Computed values

When the point defect V_Se⁰ in Cd₃Mg₂Se₅ in I4̄m2 is calculated with HSE06, the net magnetic moment of the vacancy supercell relative to the pristine supercell is 0.00 Bohr magnetons.

We ran r²SCAN+rVV10 on the point defect V_Cu⁰ in AgCu₂Y₂ in Cmmm and found that its net magnetic moment of the vacancy supercell relative to the pristine supercell is 0.00 Bohr magnetons.

When the point defect V_O⁰ in Ti₅La₄Si₄O₂₂ in C2/m is calculated with r2SCAN, the net magnetic moment of the vacancy supercell relative to the pristine supercell is 0.30 Bohr magnetons.

When the point defect V_Se⁰ in HoAsSe in Pnma is calculated with r2SCAN (remark: 4f moments left out), the net magnetic moment of the vacancy supercell relative to the pristine supercell is 0.00 Bohr magnetons.

We ran r²SCAN+rVV10 on the point defect V_Al⁰ in AlCdSbTe in R3m and found that its net magnetic moment of the vacancy supercell relative to the pristine supercell is 2.45 Bohr magnetons.

We ran r2SCAN on a neutral O vacancy in In2Ti2O7 in C2/m and found that its net magnetic moment of the vacancy supercell relative to the pristine supercell is 0.00 Bohr magnetons.

We ran r²SCAN+rVV10 on a neutral Si vacancy in Cu2BeSiTe4 in I-42m and found that its net magnetic moment of the vacancy supercell relative to the pristine supercell is 0.00 Bohr magnetons.

We ran r2SCAN on a neutral Au vacancy in SrAuIn in Pnma and found that its net magnetic moment of the vacancy supercell relative to the pristine supercell is 0.00 Bohr magnetons.

We ran r²SCAN+rVV10 on a neutral Se vacancy in InSiSe3 in P-31m and found that its net magnetic moment of the vacancy supercell relative to the pristine supercell is 0.00 Bohr magnetons.

When a neutral Te vacancy in Cd4BeTe5 in I-4 is calculated with r²SCAN+rVV10, the net magnetic moment of the vacancy supercell relative to the pristine supercell is 0.00 Bohr magnetons.

When a neutral Bi vacancy in BiZrO4 in P-1 is calculated with r2SCAN, the net magnetic moment of the vacancy supercell relative to the pristine supercell is 1 Bohr magnetons.

We ran r2SCAN on a neutral O vacancy in CaZnTi2O6 in R3 and found that its net magnetic moment of the vacancy supercell relative to the pristine supercell is 0.00 Bohr magnetons.

We ran r2SCAN on the point defect V_S⁰ in ScCuS₂ in P3m1 and found that its net magnetic moment of the vacancy supercell relative to the pristine supercell is 0.00 Bohr magnetons.

We ran r2SCAN on the point defect V_O⁰ in thortveitite-type indium germanate in C2/m and found that its net magnetic moment of the vacancy supercell relative to the pristine supercell is 0.00 Bohr magnetons.

We ran r2SCAN on the point defect V_O⁰ in Hf₅SrBa₄O₁₅ in R3̄m and found that its net magnetic moment of the vacancy supercell relative to the pristine supercell is 0.00 Bohr magnetons.

When the point defect V_Ag⁰ in HfAgRbTe₃ in P2₁/m is calculated with r²SCAN+rVV10, the net magnetic moment of the vacancy supercell relative to the pristine supercell is 0.00 Bohr magnetons.

When the point defect V_Cu⁰ in SnCdCu₂SeS₃ in Cm is calculated with r2SCAN, the net magnetic moment of the vacancy supercell relative to the pristine supercell is 0.00 Bohr magnetons.

When the point defect V_Sb⁰ in Ge₃SbTe₆ in P2₁/m is calculated with r²SCAN+rVV10, the net magnetic moment of the vacancy supercell relative to the pristine supercell is 0.00 Bohr magnetons.

When the point defect V_Sn⁰ in SnPt₂Y in P6₃/mmc is calculated with r2SCAN, the net magnetic moment of the vacancy supercell relative to the pristine supercell is 0.00 Bohr magnetons.

When the point defect Vac_W⁰ in WV₂O₆ in P4₂/mnm is calculated with r²SCAN+U, the net magnetic moment of the vacancy supercell relative to the pristine supercell is 2 Bohr magnetons.

We ran r2SCAN on a neutral Ca vacancy in Ca2Pd2Si in Fdd2 and found that its net magnetic moment of the vacancy supercell relative to the pristine supercell is 0.00 Bohr magnetons.

When the point defect V_Se⁰ in ScBiSe₃ in Pnma is calculated with r²SCAN+rVV10, the net magnetic moment of the vacancy supercell relative to the pristine supercell is 0.00 Bohr magnetons.

When the point defect V_Se⁰ in ScTl₃Se₃ in P2₁/m is calculated with r2SCAN, the net magnetic moment of the vacancy supercell relative to the pristine supercell is 0.00 Bohr magnetons.

We ran r2SCAN on a neutral Zn vacancy in Ti3PdZn2 in Pmmm and found that its net magnetic moment of the vacancy supercell relative to the pristine supercell is 0.00 Bohr magnetons.